Calculated properties

Task: estimate the r²SCAN+rVV10 result for InAlGaSe3 (Cm) (remark: doubtful: it includes the strain energy of another functional's geometry).
Answer: mixing enthalpy with respect to C2/m InGa2Se3 and C2/m InAl2Se3 -4.667 meV per atom